DFT results

vdW-DF2 run on TaRh2Ga (P4/mmm, no. 123), (110)-oriented surface, 8.1 Å thick layer finished: electron work function = 4.8 eV
PET-MAD-S 1.6 (machine-learned potential) run on Sc5SiS4 (I4/m, no. 87) finished: E_form = -1.9 eV/atom
r2SCAN meta-GGA run on Mg2NH (Fd-3m, no. 227) (remark: doubtful) finished: directional harmonic mean hole mass ⟨1/mh*⟩⁻¹ = 1.163 m_e
r2SCAN+D3(BJ) run on KVS2O8 (C2/m, no. 12), neutral O vacancy defect (Va_O) (site 1 of 3), 36 atoms per supercell, pure elements as reference (remark: doubtful: it includes the strain energy of another functional's geometry) finished: defect formation enthalpy ΔHf = 3.1 eV
optB88-vdW run on AuTlSb (Pna21), Pb substituting for Tl (site 2 of 2), 1 in 8 (remark: doubtful: it includes the strain energy of another functional's geometry) finished: ΔE_sub = 0.2 eV
OFR2 run on Ti2ZnAl (P4/mmm, no. 123), neutral antisite Ti on the Al sublattice (TiAl), 32 atoms/cell finished: N(E) within ~0.4 eV of EF = 0.994 states/eV per atom
HSE06 hybrid DFT run on BaCuSi (P4/nmm), (100) surface, 10.4 Å film finished: calculated bandgap = 0.0 eV
r2SCAN+D3(BJ)-ATM run on VP2O7 (P1, no. 1), neutral O vacancy defect (Va_O) (site 2 of 4), 40 atoms/cell finished: net spin magnetization integrated over the cell = 4 Bohr magnetons, maximum local spin moment = 0.773 Bohr magnetons
rev-vdW-DF2 run on ZrSc3N4 (Pm-3m, no. 221), neutral Sc vacancy defect (VSc), 32 atoms per supercell, pure elements as reference (remark: doubtful: it includes the strain energy of another functional's geometry) finished: defect formation enthalpy ΔHf = 6.1 eV
r2SCAN meta-GGA run on La6CSb2 (Fm-3m, no. 225), (111)-oriented surface, 11.5 Å thick layer finished: average nearest-neighbour interatomic distance = 2.749 Å, slab thickness d between the centres of the outermost atoms = 8.827 Å, smallest interatomic separation = 2.463 Å
DFT-LDA run on Sc7SnO12 (C2, no. 5), well-separated dopants (remark: doubtful: it includes the strain energy of another functional's geometry) finished: pair interaction energy E_int (negative values indicate attraction) = -0.954 eV
HSE06 hybrid DFT run on BaAcO2I (I4mm, no. 107) finished: calculated bandgap = 4.4 eV
DFT-LDA run on PbBrI (Pnma, no. 62), (110)-oriented surface, 10.0 Å thick layer finished: E_vac − E_VBM = 6.2 eV
r2SCAN+rVV10 run on Co3Pt2Al (P4/mmm, no. 123), (101)-oriented surface, 10.4 Å thick layer finished: N(E) within ~0.2 eV of EF = 0.680 states/eV per atom, spin polarisation near the Fermi level = -48.61 %, maximum local spin moment = 2.269 Bohr magnetons
PET-OMat-S (machine-learned potential) run on CuAu3Ag2Zn8 (Pm) finished: E_form = -0.1 eV/atom
RS-DDH run on Zn4P6N12S (I-43m, no. 217), As dopant on a P site (AsP), site fraction 1/12 finished: calculated max. energy gap near EF = 6.267 eV, calculated electronic gap between occupied and empty levels = 6.267 eV
r2SCAN meta-GGA run on Ta4TiC5 (Immm, no. 71), (010)-oriented surface, 8.8 Å thick layer finished: N(E) within ~0.2 eV of EF = 0.303 states/eV per atom
vdW-DF3-opt1 run on La5YC3Se3 (Cm, no. 8) finished: average volume per atom = 23 Å3/atom
MACE-MPA-0+D3(BJ) (machine-learned potential) run on InAl3P2As2 (R3m), (11-20) surface, 10.0 Å film finished: surface energy σ = 0.9 J/m^2
DFT (PBEsol) run on BaPbF6 (R-3) (remark: without LO-TO splitting) finished: highest optical phonon frequency at Γ = 495 cm^-1
DFT (PBEsol) run on SrLaO4 (C2/m, no. 12) finished: calculated bandgap = 0.0 eV
r2SCAN meta-GGA run on HgTlCl (P4/nmm, no. 129), (100)-oriented surface, 10.9 Å thick layer finished: EA = 3.7 eV
HSE06 hybrid DFT run on Co3Pt3Ni2 (Immm, no. 71), (100)-oriented surface, 3.6 Å thick layer finished: N(E) within ~0.2 eV of EF = 0.254 states/eV per atom, spin polarisation near the Fermi level = -22.50 %, maximum local spin moment = 2.471 Bohr magnetons
DFT (PBEsol) run on MgTi4N5 (Immm) finished: average volume per atom = 9 Å3/atom
HSE06 hybrid DFT run on KCuTe (P-6m2, no. 187), (11-20)-oriented surface, 15.4 Å thick layer finished: calculated Eg^dir = 1.974 eV
HSE06 hybrid DFT run on La5Ag2Sn (I4/mcm) finished: N(E) within ~0.4 eV of EF = 0.978 states/eV per atom
HSE06 hybrid DFT run on NaO2Br (P21/c, no. 14), (010)-oriented surface, 11.3 Å thick layer finished: calculated bandgap = 3.7 eV
BEEF-vdW run on Ta2Re3W2 (Cm, no. 8) (remark: doubtful: it includes the strain energy of another functional's geometry) finished: E_form = -0.1 eV/atom
HSE06 hybrid DFT run on orthorhombic-II hafnium dioxide, Co dopant on a Hf site (CoHf), with 12.5% cobalt (remark: doubtful: the cell isn't fully relaxed) finished: calculated max. energy gap near EF = 1.329 eV, calculated electronic gap between occupied and empty levels = 0.876 eV, net spin magnetization integrated over the cell = 3 Bohr magnetons, maximum local spin moment = 2.956 Bohr magnetons; vs measured: undoped HfO2 (phase not stated): band gap = 5.8 eV (approximate)
HISS run on In2Si2O7 (C2/m), Ge substituting for In, 1 in 6 finished: calculated max. energy gap near EF = 3.088 eV, calculated electronic gap between occupied and empty levels = 1.814 eV, net spin magnetization integrated over the cell = 1 Bohr magnetons, maximum local spin moment = 0.293 Bohr magnetons
DFT (PBEsol) run on chalcopyrite copper indium telluride, Ti dopant on an In site (TiIn), site fraction 1/10 finished: calculated electronic gap between occupied and empty levels = 0.000 eV
mBEEF run on Ni4MnFe3 (I4/mmm, no. 139) finished: N(E) within ~0.4 eV of EF = 0.706 states/eV per atom, spin polarisation near the Fermi level = -50.41 %, maximum local spin moment = 3.397 Bohr magnetons